Crystal  Space group  Functional  Result  experiment
AgNi2Cl7  P-3  r2SCAN  mass per unit volume 3.26 g cm⁻³; decomposition energy (negative if stable) 61 meV per atom; atomisation energy per atom 2.88 eV/atom  -
CsGaSe3  P2_1/c  r2SCAN+rVV10  mass per unit volume 4.60 g cm⁻³; decomposition energy (negative if stable) 5 meV per atom; atomisation energy per atom 3.32 eV/atom  -
Ag4P2O7  P1  r2SCAN  mass per unit volume 5.46 g cm⁻³; atomisation energy per atom 4.33 eV/atom  Ag4P2O7 (phase not stated): density 5.306 g/cm³ (280.7 K)
AlO2H  R-3m  PBE  mass per unit volume 3.17 g cm⁻³; atomisation energy per atom 5.24 eV/atom  AlO2H (diaspore, α, Pnma): density 3400 kg/m³, or 3.4 g/cm³ (298 K)
EuInAlS4  Ama2  r2SCAN+rVV10  mass per unit volume 4.23 g cm⁻³; decomposition energy (negative if stable) 13 meV per atom; atomisation energy per atom 4.47 eV/atom  -
wurtzite MgS  P6_3mc  r2SCAN  mass per unit volume 2.06 g cm⁻³; decomposition energy (negative if stable) 23 meV per atom; atomisation energy per atom 3.99 eV/atom  MgS (Fm-3m): cohesive energy 185 kcal/mol (six-coordinate structure); MgS (cubic, Fm-3m): density 2.68 g/cm³ (298 K)
CsPaS3  P63/mmc  r2SCAN+rVV10  mass per unit volume 4.66 g cm⁻³; decomposition energy (negative if stable) 91 meV per atom; atomisation energy per atom 5.13 eV/atom  -
PbB2O3F2  Pba2  r2SCAN+rVV10  mass per unit volume 6.20 g cm⁻³; atomisation energy per atom 5.86 eV/atom  -